Calculated properties

Task: estimate the DD-PBE0 on HSE06 geometries result for Au on Al's site in wurtzite AlN (P63mc) (charge -1, spin 1/2, about C3v symmetry).
Answer: net spin on all the Al atoms 0.02 electrons, net spin on all the Au atoms 0.40 electrons and net spin on all the N atoms 0.58 electrons